Simulation summary

| crystal | system | theory | remark | result |
|---|---|---|---|---|
| baddeleyite-type HfO2 | Ba-Nb pair (Ba_Hf–Nb_Hf), in the q = -1 charge state | r2SCAN | - | atoms-in-molecules (AIM) charge of one oxygen atom 1.3 Å from the defect's center -1.22 e; atoms-in-molecules (AIM) charge of one oxygen atom 1.5 Å from the defect's center -1.17 e; atoms-in-molecules (AIM) charge of one oxygen atom 2.4 Å from the defect's center -1.25 e; atoms-in-molecules (AIM) charge of one oxygen atom 2.7 Å from the defect's center -1.35 e; atoms-in-molecules (AIM) charge of one oxygen atom 2.8 Å from the defect's center -1.27 e; atoms-in-molecules (AIM) charge of one oxygen atom 3.0 Å from the defect's center -1.33 e |
| amorphous SiO2 bearing 4.1 fluorine atoms per square nanometer | surface O atom (bonded to 2 Si, and to Al of the adsorbate; 0.6 Å below the adsorbate-free surface's top heavy atom) beside intact adsorbed AlCl3, coverage = 0.69/nm2 | r2SCAN on r2SCAN+rVV10 geometries | one small patch, and a learned potential made the glass; the surface is metastable, as it has a lower form | ground-state Bader charge of O -1.66 e; Bader charge on O in the core-hole state, including the charge of the hole -0.97 e |